Simulation summary

1. SbAs$_5$S$_3$Se$_6$ (space group Cm), -1.5% uniaxial strain along [100]: PET-OMAD-S+D3(BJ) (machine-learned potential) volume 20.8 Å³ per atom
2. Ti$_5$MoRu$_4$ (space group P4/mmm): DFT-PBEsol volume 14.4 Å³ per atom